First-principles data

Compound, Symmetry, Theory, Remark, Formation energy from the elements [eV per atom]
ScCu2InO4, P-3m1, DFT-r2SCAN, doubtful: it includes the strain energy of another functional's geometry, -1.98
SrAg2Sn2, I4/mmm, DFT (LDA), -, -0.41
W2Mo, Fmmm, PET-OMAD-S (machine-learned potential), -, 0.00
HfSn3Ge2Si2O16, P1, MACE-MPA-0 (machine-learned potential), -, -2.17